{"compound": "α-quartz SiO2", "space_group": "P3221", "system": "B on Si's site next to a vacancy of O, net spin 0 μB at charge +1 and 1 μB at charge 0, in a metastable form at charge 0", "method": "HISS", "mass-weighted displacement ΔQ between the charge states (+1/0) [amu^½ Å]": 10.38, "largest displacement of an atom between the charge states (+1/0) [Å]": 0.98}
{"compound": "rhombohedral barium titanate", "system": "Fe atom occupying a Ba lattice site", "method": "DD-RSH-CAM", "distance from the Fe atom to its nearest neighbour, O (charge +2) [Å]": 1.82, "displacement of the Fe atom from the lattice site (charge +2) [Å]": 1.35, "distance from the Fe atom to its nearest neighbour, O (charge +1) [Å]": 1.93, "displacement of the Fe atom from the lattice site (charge +1) [Å]": 1.20, "distance from the Fe atom to its nearest neighbour, O (charge 0) [Å]": 2.06, "displacement of the Fe atom from the lattice site (charge 0) [Å]": 1.12}
{"compound": "H:Si(001)-2×1", "system": "band of the wag of BH2 bonded to two Si (mixed with the antisymmetric Si-B stretch of BH2 bonded to two Si; bend of SiH bonded to B and two Si; one mode per cell) at the reacting site after the step BH3(g) + H* → BH2* + H2(g) (at a surface Si atom), cell covering 2.4 square nanometres", "method": "r2SCAN+rVV10", "remark": "not checked against measurements; this method's intensities are noisy on Si and Ge, and weak ones by twofold or more; the product may have lower forms", "infrared intensity (per cell, field normal to the surface) [km/mol]": 10}
{"compound": "single Cu adatom on the Ir(100) surface", "method": "r2SCAN+rVV10", "distance to the nearest Ir atom (at the easiest hop's saddle) [Å]": 2.40, "height above the clean surface's outermost atom (at the easiest hop's saddle) [Å]": 1.96, "Bader charge (at the easiest hop's saddle) [e]": 0.28, "magnitude of its Hirshfeld spin moment (at the easiest hop's saddle) [μB]": 0.00}
{"compound": "cubic diamond (carbon)", "system": "substitutional Al dopant, -1 charge state, 1 × 10²⁰ defects per cm³, excluding phonon scattering by free carriers", "method": "HSE06 (partly with r2SCAN force constants) + T-matrix and Boltzmann transport", "remark": "the same calculation in r2SCAN missed its lab check on dopants that give free carriers", "mean phonon-defect scattering rate from the force-constant change alone (4 THz) [ns⁻¹]": 0.18, "mean phonon-defect scattering rate from the force-constant change alone (6 THz) [ns⁻¹]": 0.98, "mean phonon-defect scattering rate from the force-constant change alone (8 THz) [ns⁻¹]": 3.4, "mean phonon-defect scattering rate from the force-constant change alone (12 THz) [ns⁻¹]": 28, "mean phonon-defect scattering rate from the force-constant change alone (16 THz) [ns⁻¹]": 200, "mean phonon-defect scattering rate from the force-constant change alone (24 THz) [ns⁻¹]": 98}
{"compound": "gas-phase dissociation MgMeCl⁺ → MgMe + Cl⁺", "method": "ωB97M-V//ωB97X-D3(BJ)", "remark": "not checked against measurements", "dissociation energy at 0 K [eV]": 8.66}
{"compound": "H-Ge(110) surface with each top Ge atom singly terminated", "system": "etch step (*Ge)(*GeH)2GeF + H2O(g) → (*Ge)(*GeH)GeF(OH) + *GeH2 (H2O breaking the Ge-Ge chain bond), computational cell spanning 1.36 nm² in the surface plane", "method": "transition-state theory on HSE06-D3(BJ)//r2SCAN+rVV10", "remark": "r2SCAN+rVV10 missed its lab check on barriers", "log10 of the rate of crossing the barrier in s⁻¹ (from the gas at 1 Torr, per free site, 25 °C)": -26.5, "log10 of the rate of crossing the barrier in s⁻¹ (from the gas at 1 Torr, per free site, 250 °C)": -14.1, "log10 of the rate of crossing the barrier in s⁻¹ (from the gas at 1 Torr, per free site, 600 °C)": -7.3, "log10 of the rate constant of crossing the barrier in s⁻¹ (from the adsorbed state, 25 °C)": -21.0, "log10 of the rate constant of crossing the barrier in s⁻¹ (from the adsorbed state, 250 °C)": -7.1}
{"compound": "wurtzite Al0.83Sc0.17N doped with 4.17% Gd on the cation sites", "system": "0 GPa, one Al38Sc8Gd2N48 quasirandom supercell, spatially uniform +P to −P switching through P6_3/mmc", "method": "LDA", "remark": "the same calculation in r2SCAN+rVV10 missed its lab check; real films switch at far lower fields", "intrinsic coercive field from the path's steepest slope (forward) [MV/cm]": 17.9, "intrinsic coercive field from the path's steepest slope (backward) [MV/cm]": 17.9}
{"compound": "HCO* dissociation to CH* + O* on O/Rh(111) with an initial coverage of 7.9 O atoms/nm²", "system": "1.01 nm² of surface per periodic cell", "method": "harmonic transition-state theory on rev-vdW-DF2", "remark": "this method missed its lab check on clean surfaces' barriers; the layer rearranges into a higher form than its reference, and a lower one may exist; the search may have missed a lower arrangement of the layer", "log10 of the forward rate constant in s⁻¹ (200 °C)": -7.0, "log10 of the forward rate constant in s⁻¹ (300 °C)": -3.6, "log10 of the forward rate constant in s⁻¹ (400 °C)": -1.2, "log10 of the backward rate constant in s⁻¹ (300 °C, per site at unit coverages)": 2.2}
{"compound": "amorphous Ga-Zn mixed oxide with a molar Ga-to-Zn ratio of 5:1", "system": "O atom (bonded to 2 Ga and 1 Zn; to 3 Ga and 1 Zn without the defect; 2.90 Å from the defect) at an O vacancy (charge 0; the missing O was bonded to 3 Ga; nearest metals Ga at 1.4 Å, Ga at 1.5 Å, Ga at 2.1 Å, Ga at 3.2 Å and Ga at 3.3 Å)", "method": "LAK on r2SCAN geometries", "remark": "such values missed their lab check; a learned potential made the glass", "quadrupole coupling C_Q of ¹⁷O [MHz]": 3.32}
{"compound": "θ-tantalum nitride", "system": "Ir atom occupying a Ta lattice site", "method": "r²SCAN", "remark": "a doubtful electronic state; not checked against measurements", "lowest principal value of the elastic dipole (positive if it expands the crystal) [eV]": 2.5, "middle principal value of the elastic dipole (positive if it expands the crystal) [eV]": 2.5, "highest principal value of the elastic dipole (positive if it expands the crystal) [eV]": 3.9}
{"compound": "CH3N on the mixed aluminum/rhodium-terminated RhAl (110) surface", "method": "rev-vdW-DF2", "net Bader charge on the adsorbate [e]": -1.26, "work function change on adsorption (one adsorbate per 1.01 nm²) [eV]": -0.38, "highest harmonic wavenumber of the adsorbate [cm-1]": 2977}
{"compound": "a rearranged form of bare monoclinic HfO2(001), after adsorbing 2.8 HCl per nm²", "system": "1.05 nm² cell", "method": "HSE06//r2SCAN+rVV10", "shift of the vacuum level from the unmodified surface (against the potential deep in the slab) [eV]": 0.09}
{"compound": "O vacancy near the interface of amorphous HfO2 on monolayer WS2", "system": "3.2 Å into the amorphous HfO2 from interface 1, total charge +1, reaction: H in the O vacancy → the vacancy + H on a nearby anion", "method": "r2SCAN+rVV10", "remark": "one path at one site in one model; not checked against measurements", "forward barrier [eV]": 2.46}
{"compound": "CH3CF2⁻ formation through loss of neutral CH3 in DEA to gaseous CH3CF2CH3", "system": "parent molecule: 2,2-difluoropropane", "method": "PBE0-D3(BJ)//ωB97X-D3(BJ)", "remark": "not checked against measurements", "thermochemical threshold energy at 0 K [eV]": 3.43}
{"compound": "cyclo[CH(SiH)CHCHCHCH]* → C5H5* + SiH* on the Si-terminated PtSi(011) surface (b < a < c)", "method": "r2SCAN+rVV10//rev-vdW-DF2", "remark": "the same calculation in rev-vdW-DF2 missed its lab check", "activation barrier from the adsorbed reactant [eV]": 0.93}
{"compound": "hexagonal gallium nitride", "system": "O atom occupying a N lattice site neighboring interstitial F, charge +1, spin 1/2, about C1 symmetry, nucleus: Ga with 4 N at 1.95 to 1.96 Å, 2.7 Å from the atom with the most spin", "method": "DD-PBE0 on HSE06 geometries", "remark": "this charge is never the stable one", "net spin on the atom (in its Voronoi cell) [electrons]": -0.001}
{"compound": "2H-aluminum nitride", "system": "Si atom occupying an Al lattice site, charge 0, spin 1/2, about Cs symmetry, nucleus: N with 1 Si at 1.81 Å and 3 Al at 1.90 to 1.92 Å, 1.81 Å from the atom with the most spin", "method": "DD-PBE0 on HSE06 geometries", "remark": "this charge is never the stable one", "isotropic ¹⁴N hyperfine coupling a [MHz]": 37.2, "axial ¹⁴N hyperfine coupling b (A∥ = a + 2b) [MHz]": 1.31, "quadrupole coupling eQVzz/h of ¹⁴N [MHz]": 1.01, "net spin on the atom (in its Voronoi cell) [electrons]": 0.056}
{"compound": "gaseous SiMe2Br2", "system": "name: dibromodimethylsilane", "method": "PBE0-D3(BJ)//ωB97X-D3(BJ)", "remark": "not checked against measurements", "adiabatic ionization energy [eV]": 9.55, "adiabatic electron affinity [eV]": 0.37, "anion vertical detachment energy [eV]": 2.29}
{"compound": "a-InGaZnO4", "system": "Zn atom (bonded to 4 O; to 5 O without the defect; 2.50 Å from the defect) at an O vacancy holding one H (charge -1; as H on metal; the missing O was bonded to 2 In, 1 Ga and 1 Zn; nearest metals In at 1.6 Å, In at 2.0 Å, Zn at 2.2 Å, Ga at 3.3 Å and Ga at 3.4 Å)", "method": "r²SCAN", "remark": "such values missed their lab check; a learned potential made the glass; metals trap two of the electrons, and in HSE06 such forms are almost never as stable as charge +1", "quadrupole coupling C_Q of ⁶⁷Zn [MHz]": 35.6, "field-gradient asymmetry η": 0.56}
{"compound": "zincblende GeSi", "space_group": "#216", "system": "Na atom occupying a Si lattice site", "method": "r²SCAN", "remark": "this charge state isn't settled", "distance from the Na atom to its nearest neighbour, Ge (charge +1) [Å]": 2.65, "displacement of the Na atom from the lattice site (charge +1) [Å]": 1.03}
{"compound": "2H-molybdenum disulfide", "space_group": "#194", "system": "Bi atom occupying a Mo lattice site", "method": "r2SCAN+rVV10", "distance from the Bi atom to its nearest neighbour, S (charge -3) [Å]": 2.66, "displacement of the Bi atom from the lattice site (charge -3) [Å]": 0.04}
{"compound": "Ruddlesden-Popper Ca4Sn3O10", "system": "stress-free, space group P21/c, the ideal Ruddlesden-Popper cell's axes a ≤ b", "method": "r2SCAN+rVV10", "remark": "the Ruddlesden-Popper cell can't hold tilts that may lower it", "lattice constant a [Å]": 3.968, "lattice constant b [Å]": 3.968, "lattice constant c [Å]": 27.619, "volume per formula unit [Å³]": 217.28}
{"compound": "bare Cu(111)", "system": "reaction RuO4 → RuO4* (between the inhibitors) at a full inhibitor layer of 1-hexyne (bound by BuCCH → C6H9* + ½ H2; 6.1 per nm²), 1.48 nm² cell, gas at 10 Pa", "method": "transition-state theory on r2SCAN+rVV10", "remark": "not checked against measurements; each molecule is taken to wait as the bound ion; from a constrained structure, not a true saddle; the adsorbed precursor is ionized, so this holds only at about one per cell; the inhibitors move aside, over an unknown barrier; the top may be a constrained point on the way into the layer; with estimated vibrations", "log10 of the net rate per site in s⁻¹, ignoring competing reactions (150 °C)": -1.0, "log10 of the net rate per site in s⁻¹, ignoring competing reactions (250 °C)": -0.2, "log10 of the net rate per site in s⁻¹, ignoring competing reactions (350 °C)": 0.0}
{"compound": "Ta2AlC MAX phase", "space_group": "P63/mmc", "method": "RPBE + Boltzmann transport", "remark": "the same calculation in r2SCAN missed its lab check", "phonon-limited resistivity at 373 K (along a) [μΩ cm]": 14.3, "phonon-limited resistivity at 373 K (along c) [μΩ cm]": 69.6, "phonon-limited resistivity at 373 K (averaged over directions) [μΩ cm]": 19.4}
{"compound": "gaseous Sb(SiH3)2", "system": "name: bis(silyl)antimony", "method": "ωB97M-V//ωB97X-D3(BJ)", "remark": "not checked against measurements", "vertical ionization energy [eV]": 8.20, "adiabatic ionization energy [eV]": 7.96, "vertical electron affinity [eV]": 1.87, "adiabatic electron affinity [eV]": 2.04, "anion vertical detachment energy [eV]": 2.19}
{"compound": "a-Ga2O3", "system": "Ga atom (bonded to 5 O; 3.87 Å from the defect) at an O vacancy (charge 0; the missing O was bonded to 3 Ga; nearest metals Ga at 1.7 Å, Ga at 1.9 Å, Ga at 3.1 Å, Ga at 3.2 Å and Ga at 3.7 Å)", "method": "LAK on r2SCAN geometries", "remark": "such values missed their lab check; a learned potential made the glass; includes a lasting rearrangement of the glass", "quadrupole coupling C_Q of ⁷¹Ga [MHz]": -20.5}
{"compound": "gaseous Ir(CO)(PH3)", "system": "name: carbonyl(phosphine)iridium", "method": "binary-encounter-Bethe (BEB) theory on Hartree-Fock orbitals with an ωB97M-V threshold", "remark": "not checked against measurements; Hartree-Fock's electronic state may differ from DFT's", "total electron-impact ionization cross section at 8 eV [Å²]": 0.0422, "total electron-impact ionization cross section at 10 eV [Å²]": 0.518, "total electron-impact ionization cross section at 12 eV [Å²]": 1.53, "total electron-impact ionization cross section at 15 eV [Å²]": 3.17, "total electron-impact ionization cross section at 20 eV [Å²]": 6.04, "total electron-impact ionization cross section at 30 eV [Å²]": 10.1}
{"compound": "amorphous In-Ga-Zn-O (In:Ga:Zn = 3:1:1)", "system": "O atom (neighbours Ga at 1.90 Å (which has 4 O), In at 2.22 Å (6 O), In at 2.32 Å (6 O)), defect-free, melt-quenched sample 4", "method": "r2SCAN ΔSCF", "remark": "not checked against measurements; a learned potential made the glass", "core-level O 1s binding-energy shift (relative to its element's mean in the defect-free film) [eV]": -0.45}
{"compound": "a-Al2O3 with F coverage of 7.2 nm⁻²", "system": "intact adsorbed pyridine, θ = 0.90 nm⁻²", "method": "r2SCAN on r2SCAN+rVV10 geometries", "remark": "one small patch, and a learned potential made the glass; the surface is metastable, as it has a lower form", "shift of the vacuum level by the adsorbate (relative to the adsorbate-free surface) [eV]": -1.62}
{"compound": "AlMe3 adsorbed on fluorinated bixbyite In2O3(111), with 3.4 bridging F per nm²", "system": "coverage 0.56 per nm², intact", "method": "r2SCAN+rVV10", "remark": "not checked against measurements; at best metastable, as a reacted form is lower in r2SCAN+rVV10", "adsorption energy (against half a free Al2Me6 molecule) [eV]": -1.51}
{"compound": "gas-phase dissociative electron attachment e⁻ + InCl2(NMe3) → InCl2⁻ + NMe3", "method": "r2SCAN-D4//ωB97X-D3(BJ)", "remark": "not checked against measurements", "thermochemical threshold energy at 0 K [eV]": -2.05}